Calculated properties

clean TiN(100), reaction Ru(chd)(CO)3 → Ru(chd)(CO)2* + CO* (Ru(chd)(CO)3 = tricarbonyl(1,3-cyclohexadiene)ruthenium) at a full inhibitor layer of aniline (bound by aniline → C6H6N* + ½ H2; 4.5 per nm²), less one molecule per cell,, 1.78 nm² surface unit cell, gas-phase pressure of 10 Pa by transition-state theory on optB88-vdW//r²SCAN+rVV10 (remark: not checked against measurements; a higher saddle may lie on the way; no saddle was found; the product can fall back, so it assumes a further step that takes 1 s; the products lie above the transition state; with estimated vibrations) => log10 of net reaction events per site per second at 150 °C, disregarding competing reactions -15.2, log10 of net reaction events per site per second at 250 °C, disregarding competing reactions -15.2, log10 of net reaction events per site per second at 350 °C, disregarding competing reactions -15.2
Ru(0001) (clean surface), reaction [C4H7O2]* + Ru(tmm)(CO)3 → [C4H7O2]Ru(tmm)(CO)2* + CO (Ru(tmm)(CO)3 = tricarbonyl(trimethylenemethane)ruthenium) at a full inhibitor layer of butanoic acid (bound by nPrCOOH → C4H7O2* + ½ H2; 6.3 per nm²), less one molecule per cell,, supercell area of 1.57 nm² by optB88-vdW//r²SCAN+rVV10 (remark: not checked against measurements; from a constrained structure, not a true saddle) => saddle-point energy relative to the isolated reactants 4.76 eV, energy barrier with respect to the adsorbed state 5.23 eV
amorphous SiO2 after drying, with exposed, strained Si and a free OH coverage of 1.4 per nm², tricarbonyl(trimethylenemethane)ruthenium adsorbed on a full inhibitor layer of butanethiol (bound by BuSH → C4H9S* + H*; 0.7 per nm²), supercell area of 1.45 nm² by ωB97M-V//r²SCAN+rVV10 (remark: not checked against measurements; one patch of a glass that a learned potential made; the slab has a lower form) => energy of molecular adsorption, with negative values meaning bound -0.79 eV
pristine W-terminated WC(0001) surface, reaction Mo(CO)6 → Mo(CO)5* + CO*, supercell area of 0.88 nm² by optB88-vdW//r²SCAN+rVV10 (remark: r2SCAN+rVV10 missed its lab check on barriers; a lower path may exist) => energy barrier with respect to the adsorbed state 4.06 eV, saddle-point energy relative to the isolated reactants -0.37 eV